Q: What does HSE06 hybrid DFT give for orthorhombic Cu<sub>2</sub>CdGeSe<sub>2</sub>Te<sub>2</sub> [No. 42] (ε_[100] = -0.8%, uniaxial) (remark: doubtful)?
A: The calculated direct band gap is 0.599 eV.

Q: What does sX-LDA give for trigonal WMoO<sub>6</sub> [No. 156]?
A: The calculated direct band gap is 2.798 eV.